Calculated properties

Formula	Symmetry	Case	Method	Conduction band minimum below the vacuum level [eV]
HfSiO4	I41/amd, No. 141	(110) surface, 4.6 Å thick film	DFT-LDA	4.1